Computed values

TaW4TcS12 in Pmmn was studied in r2SCAN with independent particles and HSE06's gap, at long wavelengths, where its zero-frequency birefringence at the independent-particle level equals 0.645 and its static refractive index in the independent-particle approximation equals 3.45.
Within an independent-particle absorption spectrum (r2SCAN+rVV10, shifted to HSE06's gap), Tl4BaSe7 in P4/mbm is found to have a zero-frequency birefringence at the independent-particle level of 0.483, a polarization anisotropy of the absorption onset of 0.26 eV, a static refractive index in the independent-particle approximation of 3.42, an independent-particle electronic dielectric constant of 11.70, a maximum theoretical power conversion efficiency (PCE) of a solar absorber layer 50 nm thick of 13.7 % and a computed absorption onset relative to the band gap of 0.37 eV.